First-principles data

monoclinic Zn3IrY3 [#12]
functional: r2SCAN
electric field gradient Vzz at Ir: -23.3 ×10²¹ V/m²
asymmetry parameter η of the Ir EFG tensor: 0.03
magnitude of the Ir quadrupole coupling constant: 460 MHz
highest nuclear quadrupole resonance frequency of iridium: 230 MHz

monoclinic Ga2Zn3Ba4 [#12]
functional: r2SCAN
bulk resistivity times mean free path along the axis where the product is largest: 88.9 ×10⁻¹⁶ Ω m²

cubic Au4PdSr [#216], Au-197 Mossbauer data
functional: r2SCAN
Au quadrupole splitting: -2.60 mm/s
electric field gradient Vzz at Au: -24.5 ×10²¹ V/m²
asymmetry parameter η of the Au EFG tensor: 0.00

rhombohedral Sn2AuAg [#160], Au-197 Mossbauer data
functional: r2SCAN
Au quadrupole splitting: 0.71 mm/s
electric field gradient Vzz at Au: 6.66 ×10²¹ V/m²
asymmetry parameter η of the Au EFG tensor: 0.00

tetragonal Cd2OSe [#122], native Se interstitial (Se_i), in the growth regime where the defect forms most readily
functional: r2SCAN with HSE06 band edges
formation energy with the Fermi level at midgap: 1.34 eV

2H-carborundum [#186], neutral missing C atom (v_C), C-rich
functional: r2SCAN
defect formation energy: 5.07 eV

monoclinic BaAu2S4O16 [#12], at T = 300 K
functional: r2SCAN
median mean free path (MFP) of heat-conducting phonons: 11 nm
median lifetime of heat-carrying phonons: 6.3 ps

MnRhSi [P-62m]
functional: r2SCAN + SOC
MAE density: -0.63 MJ/m³
magneto-crystalline anisotropy energy E_MCA: -0.16 meV per magnetic atom

orthorhombic ThAuNaSe3 [#63]
functional: r2SCAN+rVV10
electric field gradient Vzz at Au: -9.31 ×10²¹ V/m²
asymmetry parameter η of the Au EFG tensor: 0.63

AlInAs2 (001) [zincblende (100)] covered by InN (11-20)
functional: r2SCAN+rVV10 with HSE06 band edges
remark: this method missed its lab check
VBM of InN relative to AlInAs2: -0.85 eV
CBM of InN relative to AlInAs2: -1.56 eV

monoclinic ZnPtCa4 [#15]
functional: r2SCAN
electric field gradient Vzz at Pt: -12.9 ×10²¹ V/m²
asymmetry parameter η of the Pt EFG tensor: 0.10

monoclinic AgFeLa4 [#15]
functional: r2SCAN
Curie point: 538 K
magnetic transition temperature from mean-field theory (MFT): 772 K
Weiss constant θ: 772 K
width of the magnon spectrum: 279 meV

orthorhombic Zn3AuNi2Zr2Hf [#38], Au-197 Mossbauer data
functional: r2SCAN
Au quadrupole splitting: 1.80 mm/s
electric field gradient Vzz at Au: 16.9 ×10²¹ V/m²
asymmetry parameter η of the Au EFG tensor: 0.10

orthorhombic UAuTlS3 [#63], Au-197 Mossbauer data
functional: r2SCAN+rVV10
Au quadrupole splitting: -3.99 mm/s
electric field gradient Vzz at Au: -37.2 ×10²¹ V/m²
asymmetry parameter η of the Au EFG tensor: 0.25

A15 AuNb3
functional: r2SCAN
energy of the lowest plasmon mode: 13.66 eV

triclinic IrTb6Br10 [#2], Ir-193 Mossbauer data
functional: r2SCAN+rVV10
Ir quadrupole splitting: 7.69 mm/s
electric field gradient Vzz at Ir: 49.8 ×10²¹ V/m²
asymmetry parameter η of the Ir EFG tensor: 0.09